DFT results

[DFT (r2SCAN)] La4SnSbSe2 (P2/m), neutral Sb-on-Se antisite (site 2 of 2), 32-atom cell: density of states within about 0.4 eV of the Fermi energy = 0.295 states/eV per atom
[WC] tetragonal Al2BiP (I-42d): formation energy = -0.21 eV per atom